Ag3AuIn8 (I4122)
functional: PBEsol
energy relative to the P422 order: -0.054 meV/atom